{"formula": "rhombohedral SrPtZn₂", "sg": "R3m", "xc": "r2SCAN meta-GGA", "ε″ (interband, 0.5 eV)": 63, "ε″ (interband, 0.75 eV)": 37, "ε″ (interband, 1 eV)": 33, "ε″ (interband, 1.25 eV)": 19, "ε″ (interband, 1.5 eV)": 14, "ε″ (interband, 2 eV)": 7.8}
{"formula": "orthorhombic PdSbO₄", "sg": "Cmmm", "case": "121Sb Mössbauer effect", "xc": "r2SCAN meta-GGA", "isomer shift at Sb nuclei (InSb standard) [mm/s]": 6.19, "Sb quadrupole coupling constant [mm/s]": -5.62, "electric field gradient Vzz at Sb [×10²¹ V/m²]": 12.8, "Sb quadrupolar asymmetry parameter ηQ": 0.85}
{"formula": "trigonal Bi₂In₄S₉", "sg": "P3̄c1", "xc": "r2SCAN meta-GGA", "number of electrons in occupied 3p states per S atom": 4.7, "centre of gravity of the occupied S 3p states with respect to the top of the valence band [eV]": -2.28}
{"formula": "cubic Zr₃NiAl₂N", "sg": "Fd3̄m", "xc": "r2SCAN meta-GGA", "volume per atom [Å³ per atom]": 16}
{"formula": "orthorhombic TiIr₆Zn₅", "sg": "Cmmm", "xc": "r2SCAN meta-GGA", "electric field gradient Vzz at Ti [×10²¹ V/m²]": -0.18, "Ti quadrupolar asymmetry parameter ηQ": 0.99, "absolute value of eQV_zz/h at the titanium nucleus [MHz]": 1.08, "highest NQR transition frequency for Ti [MHz]": 0.207}
{"formula": "tetragonal Y₅GaTe₄", "sg": "I4/m", "xc": "r2SCAN+rVV10", "ε1 at 633 nm": 3.6, "imaginary part of the dielectric function at 633 nm": 8.4}
{"formula": "rhombohedral CuTiS₂", "sg": "R3m", "xc": "r2SCAN meta-GGA", "C_abs/V of a small sphere in water (400–700 nm) [μm²/μm³]": 11, "C_abs/V of a small sphere in water (700–1350 nm) [μm²/μm³]": 3.4}
{"formula": "YBiRuO6", "sg": "P-31c", "xc": "r2SCAN meta-GGA", "number of electrons in occupied 4d states per Ru atom": 5.5, "centroid of the occupied Ru 4d PDOS (EF = 0) [eV]": -4.53, "number of electrons in occupied 2p states per O atom": 4.9, "centroid of the occupied O 2p PDOS (EF = 0) [eV]": -3.01}
{"formula": "rhombohedral H₂Si₂O₃", "sg": "R3̄", "xc": "r2SCAN+rVV10", "C15 [GPa]": 1.3}
{"formula": "rhombohedral Hf₂VFe₃", "sg": "R3̄m", "xc": "r2SCAN meta-GGA", "distance between the nearest vanadium and iron atoms [Å]": 2.50, "distance between the nearest hafnium and iron atoms [Å]": 2.93}
{"formula": "orthorhombic CoPt₂Zn", "sg": "Pmmm", "xc": "r2SCAN meta-GGA", "absolute value of eQV_zz/h at the zinc nucleus [MHz]": 6.19, "highest NQR transition frequency for Zn [MHz]": 1.79}
{"formula": "tetragonal MgPdPt₄As", "sg": "P4/mmm", "xc": "r2SCAN meta-GGA", "C_abs/V of a small sphere in water (400–700 nm) [μm²/μm³]": 12, "C_abs/V of a small sphere in water (700–1350 nm) [μm²/μm³]": 3.5}
{"formula": "ZnO", "sg": "P63mc", "xc": "r2SCAN meta-GGA", "Pugh's ratio B/G": 3.63, "longitudinal sound velocity [km/s]": 5.99, "transverse sound velocity [km/s]": 2.69, "mean sound velocity vm [km/s]": 3.03, "ΘD [K]": 397, "κL,min [W/mK]": 1.2, "expt.": "ZnO (wurtzite, P63mc): transverse speed of sound = 2945 m/s, Debye temperature = 416 K (extrapolated to 0 K); ZnO (zincite, P63mc): longitudinal speed of sound = 6.4 km/s"}
{"formula": "ZnCrP2O7", "sg": "P-1", "xc": "r2SCAN+U", "calculated energy gap [eV]": 2.3}
{"formula": "hexagonal Mn₃InSb₅", "sg": "P6/mmm", "xc": "r2SCAN meta-GGA", "⟨V_Bader⟩(Mn) [Å³]": 12.5, "⟨V_Bader⟩(In) [Å³]": 31.1, "⟨V_Bader⟩(Sb) [Å³]": 30.3}
{"formula": "orthorhombic La₂YbPdPt₂Sn₃", "sg": "Amm2", "xc": "r2SCAN meta-GGA", "number of electrons in occupied 5s states per Sn atom": 1.3, "centroid of the occupied Sn 5s PDOS (EF = 0) [eV]": -7.57, "number of electrons in occupied 5p states per Sn atom": 2.7, "centroid of the occupied Sn 5p PDOS (EF = 0) [eV]": -2.77}